compound & symmetry & system & theory & atomic volume [Å^3/atom] \\
\hline
SnGa$_6$Ag & P4/mmm, no. 123 & - & r2SCAN meta-GGA & 19.0 \\
Ni$_3$CoMn$_6$ & P4mm, no. 99 & - & SevenNet-l3i5 (machine-learned potential) & 11.0 \\
Al$_8$Ir & I4/mmm, no. 139 & -0.75% equibiaxial strain in (110) & PET-OMAD-S (machine-learned potential) & 15.1 \\
BiSn$_2$Cu$_6$Sb & P$\bar{6}$m2, no. 187 & - & OFR2 & 17.9 \\